optB86b-vdW gives LuCo$_3$B$_2$ (P6/mmm) a net magnetic moment of 0.00 μB per atom.
PBE predicts that mcconnellite (CuCrO$_2$) (remark: in its own antiferromagnetic order) has a net magnetic moment of 0.00 μB per atom.